Computed values

At the r2SCAN on HSE06 geometries level, the F_O–Lu_Hf center in monoclinic HfO₂ (charge +1, spin 1/2, on the O site with 3 Hf at a mean 2.08 Å, about C1 symmetry, nucleus: O with 3 Hf at 2.04 to 2.16 Å, 2.83 Å from the atom with the most spin) shows a ¹⁷O quadrupolar coupling constant CQ of -1.02 MHz and a Voronoi atomic spin population ρ of 0.049 electrons.

At the ωB97X-D3(BJ) level, the reactant complex of the gas-phase ligand exchange Al(CH3)2Cl + Al(N(CH3)2)3 → Al(N(CH3)2)(CH3)Cl + Al(N(CH3)2)2(CH3) (singlet state) shows an Al–C distance (bond broken in the reaction) of 1.95 Å, an aluminum-carbon bond order from Mayer analysis for the bond that the reaction breaks of 1.17, an Al–N distance (bond broken in the reaction) of 1.95 Å, an aluminum-nitrogen bond order from Mayer analysis for the bond that the reaction breaks of 0.67, an Al–N distance (bond formed in the reaction) of 1.95 Å and a MBO of the Al–N bond that forms in the reaction of 0.65.

At the LAK on r2SCAN geometries level, a Zn atom (bonded to 4 O; 3.35 Å from the defect) (the lower in coupling of 2 such) at an O vacancy (charge 0; the missing O was bonded to 2 In and 2 Zn; nearest metals In at 1.7 Å, Zn at 1.9 Å, Zn at 2.1 Å, In at 2.9 Å and Zn at 3.2 Å) in amorphous oxide of In and Zn in the atomic ratio 1:5 (remark: such values missed their lab check; a learned potential made the glass; it may ionize in a larger cell) shows a C_Q(⁶⁷Zn) of 14.8 MHz.

According to RPBE//r2SCAN+rVV10, the reaction AsH2C(CH3)3(g) + CH3* → AsHC(CH3)3* + CH4(g) (exchange with a surface group; the molecule's H atom bonds to the surface group's C atom, and the rest of the molecule stays on the surface) at a surface In atom at the trench's edge on β2(2×4) reconstruction of otherwise bare InAs(001) (neighbouring As site occupied by H, cell area 2.96 nm²) (remark: not checked against measurements) has an adsorption energy of the reactant before it reacts (negative values mean binding) of 0.01 eV, an energy change on going from the separated reactants to the separated products of -0.28 eV, a ΔE_rxn from the separated reactants to the adsorbed products, prior to desorption of -0.15 eV and a desorption energy of the gaseous product of -0.13 eV.

According to ωB97M-V//ωB97X-D3(BJ), the ligand-exchange reaction Si(CH₃)₃(N(CH₃)₂) + GeH₄ → SiH(CH₃)₂(N(CH₃)₂) + GeH₃CH₃ in the gas phase (remark: not checked against measurements) has an enthalpy of the singlet transition state relative to the separated reactants at 298 K of 315.6 kJ/mol.

At the DFT (PBEsol) level, boron and lutetium co-doped zinc blende AlN, 4.17 at.% B and 4.17 at.% Lu on the cation sublattice (fully relaxed, single Al₄₄B₂Lu₂N₄₈ SQS) (remark: not checked against measurements) shows an energy relative to the wurtzite-type (B4) structure of 50.3 meV per formula unit.

According to r2SCAN+rVV10, the band of the antisymmetric Hf-Cl stretch of Cl bonded to Hf (one mode per cell) at the reacting site after the step HfCl4 → HfCl3* + Cl* on bare (0001)-oriented Co (cell covering 0.8 square nanometres) (remark: not checked against measurements; the product may have lower forms) has a per-cell infrared absorption intensity for light polarized normal to the surface of 0.6 km/mol.

At the ωB97M-V/C-PCM//B3LYP-D4 level, the breaking of the Al-N bond in a cluster model of AlN, AlF₂(H₂O)-NHAl(OH)₂(H₂O), by HF with H₃O⁺ participation in the aqueous phase (via initial addition of the incoming ligand to the metal, 1 M etchant as a preformed complex, 3 added explicit waters) (remark: this method missed its lab check; includes the metal's uptake of water; the metal may hold too few waters; forms with a further bridge, which can be much lower, were left out) shows a Gibbs free energy of the reactant complex relative to the separated reactants at 25 °C of -55.1 kJ/mol, a relative Gibbs energy of TS1 (Al-F bond forming and H transfer, 25 °C, separated reactants taken as zero) of -55.9 kJ/mol, a free energy at 25 °C of the intermediate with the bond unbroken and a new non-aqua ligand on the metal centre, relative to the isolated reactants of -94.6 kJ/mol, a ΔG‡(TS2) with respect to the separated reactants for Al–N bond scission at 25 °C of -54.8 kJ/mol and a relative Gibbs energy of the post-reaction complex (25 °C, separated reactants as zero) of -151.4 kJ/mol.

According to HSE06 on r2SCAN geometries, an O atom (bonded to 4 In; 3.43 Å from the defect) at interstitial H (charge +1; as a hydroxyl; nearest metals Zn at 2.4 Å, Ga at 2.4 Å, In at 2.6 Å, In at 2.6 Å and In at 2.7 Å) in amorphous In-Ga-Zn-O (In:Ga:Zn = 1:2:1) (remark: such values missed their lab check; a learned potential made the glass) has a C_Q (e²qQ/h) of ¹⁷O of -2.27 MHz.

At the PBEsol ΔSCF on r2SCAN+rVV10 geometries level, an O atom (in C13H17HfO; bonded to C and Hf) of reacted Hf(MeCp)2Me(OMe) (split into C13H17HfO (on O) and CH3 (on Ru)) on Ru(0001)-(2×2) with 0.25 ML of O in hcp sites (areal coverage of 0.57 per square nanometer) (remark: not checked against measurements; other products may be lower) shows a core-level O 1s binding-energy shift (relative to O bonded to C and Hf in gaseous Hf(MeCp)2Me(OMe), after adding the adsorbate-free surface's work function) of -0.29 eV.

According to HSE06 hybrid DFT, a Mo_Zn center in S₃SeZn₄ (space group P4̄3m) (ordered alloy) has a zero-phonon line for hole capture in charge state 0 of 1.77 eV, a reorganisation energy λ for hole capture by a centre of charge 0 of 0.35 eV, an average phonon energy for hole capture in charge state 0 of 31 meV, a HR factor S, lower limit (h⁺ capture, charge state 0) of 11.2, a ΔEb (classical, nonradiative hole capture, q = 0) of 1.44 eV and a vertical emission energy for radiative hole capture by the 0 state of 1.42 eV.

At the HSE06 hybrid DFT level, C on Si's site with added F near the interface of nitrided SiO2 on the polar faces of 4H-SiC (3.2 Å from interface 1 into the 4H-SiC, Si-face (0001) 4H-SiC in contact with nitrided SiO₂) (remark: one site in one model; the passivant doesn't stay bonded at the defect; this method missed its lab check) shows an E(+1/0) − EV in terms of the 4H-SiC valence band edge of 0.94 eV.

According to HSE06 on r2SCAN geometries, an O vacancy holding one H (charge 0; with one electron trapped on metals) in amorphous In-Ga-Zn-O (In:Ga:Zn = 5:1:3) (remark: not checked against measurements; a learned potential made the glass; such forms are almost never the stable ones; most sites may ionize in a larger cell; some sites aren't minima in HSE06; some sites ionize in HSE06) has an rms width of the whole ESR spectrum from In, Ga and H hyperfine splittings (mean of 5 sites) of 311.2 mT, a standard deviation σ of the entire electron paramagnetic resonance spectrum due to indium, gallium and hydrogen hyperfine splittings, smallest of 5 sites of 70.2 mT, a square root of the second central moment of the full In, Ga and H EPR hyperfine pattern, maximum over 5 sites of 564.6 mT and a 1σ scatter over 5 sites in the square root of the second central moment of the full ESR spectrum from In, Ga and H hyperfine splittings of 185.3 mT.

According to r2SCAN+rVV10, the band of the antisymmetric Ga-N stretch of NH bonded to three Ga (mixed with the Ga-N stretch of NH2 bonded to Ga; 11 modes per cell) on GaN(101̄0) with all Ga on-top sites singly occupied by NH₂ and all N on-top sites by H (cell covering 1.0 square nanometres) (remark: less sure, as it couples to atoms that were held) has an ω_harm (lowest mode of the band) of 565 cm⁻¹ and a position of the band's highest-lying mode in the harmonic approximation of 622 cm⁻¹.

According to r2SCAN meta-GGA, an O atom (bonded to 2 Ga and 1 Zn; 2.94 Å from the defect) at an O vacancy (charge 0; the missing O was bonded to 1 Ga and 3 Zn; nearest metals Zn at 1.6 Å, Ga at 1.6 Å, Zn at 1.8 Å, Ga at 3.0 Å and Zn at 3.0 Å) in amorphous oxide of Ga and Zn in the atomic ratio 1:1 (remark: not checked against measurements; a learned potential made the glass; with the core hole its sign may differ) has an O 1s binding energy shift in the initial-state approximation, relative to the O mean in the pristine film of -0.14 eV and a defect-induced initial-state shift in the O 1s binding energy of the same atom of -0.13 eV.

At the r2SCAN meta-GGA level, bulk diffusion of Co in fcc Ir (remark: this method missed its lab check) shows a relative energy of substitutional Co, referenced to the most stable Co state there of 0.00 eV and an excess energy of the Co_Ir–V_Ir defect complex over the most favorable Co state there of 1.66 eV.

At the HSE06 + transition-state theory with a kT/h prefactor level, a Si₂Ge≡Ge• centre near the SiO₂/relaxed Si₀.₂₅Ge₀.₇₅(001) interface (0.9 Å into the Si0.25Ge0.75 from interface 1, total charge 0, reaction: Ge• + HF → Ge-F + H) (remark: one path at one site in one model; the released atom ends up bonded, not free; an end point may not be fully relaxed; not checked against measurements) shows a base-10 logarithm of the zero-point-corrected forward rate in s⁻¹ at 125 °C of -1.3 and a base-10 logarithm of the zero-point-corrected forward rate in s⁻¹ at 400 °C of 4.7.

According to rev-vdW-DF2, an ordered monolayer of the phosphonic acid C8H19O3P (R-PO(OH)2 → RPO3H* + ½ H2, R = octyl) on Cu(110) (clean surface) (2-molecule cell, 4.46 molecules/nm²) (remark: not checked against measurements) has a work function of the surface without the monolayer of 4.72 eV.

At the HISS level, an interstitial C defect in the near-interface region of an Al₂O₃/4H-SiC(0001) stack (interface 1, 4H-SiC(0001) (Si face) against a-Al₂O₃, site 3.1 Å into the Al₂O₃, nearest neighbours 1 Al + 2 O for charge +2 and 4 Al for charge -4) (remark: one site in one model; a metastable level in HSE06; the same calculation in HSE06 missed its lab check) shows an E(0/-1) − EV in terms of the 4H-SiC valence band edge of 2.13 eV.

At the LAK on r2SCAN geometries level, a hydroxyl's H at interstitial H (charge +1) in amorphous In-Ga-Zn-O (In:Ga:Zn = 2:3:1) (remark: such values missed their lab check, which had only other elements; a learned potential made the glass; some sites aren't minima in HSE06; some sites include a lasting rearrangement of the glass) shows a mean ²H abs(C_Q), 6 sites whose O is bonded to 3 In of 0.236 MHz, a mean magnitude of the ²H quadrupolar coupling constant C_Q over the 9 sites whose O is bonded to 1 In and 1 Ga of 0.232 MHz, a mean magnitude of the ²H quadrupolar coupling constant C_Q over the 3 sites whose O is bonded to 1 In and 2 Ga of 0.216 MHz and a size of the quadrupole coupling C_Q of ²H (mean over the 4 sites where its O is bonded to 1 In, 1 Ga and 1 Zn) of 0.237 MHz.

At the r2SCAN+rVV10 level, a bilayer of GaSe-type Ga2SSe (S-Ga-Ga-Se from the bottom) on ZrS2 with its upper layer shifted 1/6 of the cell's long diagonal from AbC CbbC stacking (site letters ordered from the bottom, upper-case letters for anions, strained to a shared in-plane lattice, AbC AccA configuration at 1/3) (remark: not checked against measurements) shows an energy relative to AbC AccA stacking of 44.06 meV per unit cell, a spacing of the atomic planes bounding the van der Waals gap of 3.422 Å and an electrostatic potential of the top vacuum region relative to the bottom one of 318.7 mV.

At the HSE06 on r2SCAN geometries level, an O atom (bonded to 2 In and 2 Zn at 1.88 to 2.48 Å) in amorphous In-Ga-Zn-O (In:Ga:Zn = 3:2:1) (quenched, defect-free, sample ID 5) (remark: such values missed their lab check; a learned potential made the glass; the sign means little, as η is near 1) shows a C_Q (e²qQ/h) of ¹⁷O of -1.47 MHz.

According to optB88-vdW//rev-vdW-DF2, SiH₃I* dissociation to SiH₃* and I* on C54-phase TiSi₂(131) with mixed Si/Ti termination (indexed with a < b < c) (remark: not checked against measurements) has a ΔE_rxn (species adsorbed separately) of -1.10 eV.

At the rev-vdW-DF2//r2SCAN+rVV10 level, the reaction AsH2C(CH3)3(g) + Cl* → AsHC(CH3)3* + HCl(g) (exchange with a surface group; the molecule's H atom bonds to the surface group's Cl atom, and the rest of the molecule stays on the surface) at a surface Ga atom on otherwise clean GaAs(001)–c(4 × 4)-α (one neighbouring As carries H, the dimer sits mid-block, 1.28 nm² cell) (remark: not checked against measurements; the barrier may be largely the molecule's release from another site) shows a ΔE‡ (from the adsorbed state) of 1.51 eV and an apparent activation energy (TS relative to the separated reactants) of 0.60 eV.